r²SCAN gives the (001) surface of Ca5Pt4Au (space group P4/mmm) (ending in half a plane of Au over Ca) a surface energy of 0.94 J/m². r²SCAN+rVV10 with HSE06 band edges predicts that a vacant Al site in AuAlSe2 (space group Ibam, #72) has a transition level above valence band (0/-1) of 0.07 eV, a transition level below conduction band (0/-1) of 1.97 eV, a transition level above valence band (-2/-3) of 1.18 eV and a transition level below conduction band (-2/-3) of 0.86 eV. r²SCAN predicts that SrIrIn6 (001) (space group Pmma, #51) (top layer Sr, then 2 In) has a work function of 3.16 eV. r²SCAN with HSE06 band edges predicts that a substitutional Mg impurity at the Ga site in CaGa2O4 (space group Pna21, #33) (lattice site 4a (0.15 0.24 0.35), growth environment most favourable for its incorporation) has a formation energy with Fermi level in mid gap of 1.38 eV. r²SCAN with HSE06 band edges gives a substitutional Sn impurity at the Sb site in RbSbBrF3 (space group P-1, #2) an emission width at 300 K (electron capture at charge 0) of 0.70 eV. HSE gives Te on P's site next to interstitial H in zinc-blende GaP (space group F-43m) a binding energy (positive if they attract) (Fermi level at mid-gap) of 0.55 eV, a binding energy (positive if they attract) (Fermi level at the conduction band's bottom) of 0.90 eV and a binding energy (positive if they attract) (between neutral defects) of 2.18 eV. HSE predicts that the complex formed by a substitutional C impurity at the As site and a substitutional Se impurity at the As site in zinc-blende GaAs (space group F-43m, #216) has a binding energy (positive if they attract) (Fermi level at the valence band's top) of 0.32 eV, a binding energy (positive if they attract) (Fermi level at mid-gap) of 0.32 eV, a binding energy (positive if they attract) (Fermi level at the conduction band's bottom) of 0.32 eV and a binding energy (positive if they attract) (between neutral defects) of 1.67 eV. r²SCAN+rVV10 gives C9H11Cu2N15 (011) (space group P-1, #2) (top layer N (out of HN), then H, H, HN, H (out of HN) and C2H, from the bulk band edges) an electron affinity of 4.23 eV.